Simulation summary

atomic H adsorbed on GaAs(110), with one OH on each top Ga and one H on each top As, coverage 0.74 per nm², reacted: OH2 (with OH from the surface, unbound) by ωB97M-V//r2SCAN+rVV10 (remark: not checked against measurements; the surface is metastable, as it has a lower form; other products may be lower) => energy of reactive adsorption from the gas phase, negative for exothermic adsorption -1.45 eV
fluorinated monoclinic HfO2(-111) surface at a F coverage of 18.3 nm⁻², reaction Hf(acac)3* + F* + Hacac(g) → Hf(acac)4* + HF(g) at a top Hf atom (originally bonded to already come out onto the surface, 6.3 Å from its site, and has 6 F), after surface restructuring, in a cell of 1.31 nm² by RPBE//r2SCAN+rVV10 (remark: not checked against measurements; a state may be metastable; crowded by its periodic images; the surface has many rebuilt forms, and lower ones may exist; the surface is metastable, as it has a lower form) => ΔE_rxn for the ligand-uptake step 2.21 eV
CH3N_ads → CH2N_ads + H_ads on silicon-terminated tetragonal MoSi2(112) by r2SCAN+rVV10//rev-vdW-DF2 (remark: not checked against measurements) => ΔE_rxn (species adsorbed separately) 0.19 eV
gas-phase dissociation CHCl=CHCl⁺ → CHCl⁺ + CHCl, parent molecule: (Z)-1,2-dichloroethylene by ωB97M-V//ωB97X-D3(BJ) (remark: not checked against measurements; a ground state's spin is unsure; the ion is twisted about the double bond) => 0 K dissociation energy 6.26 eV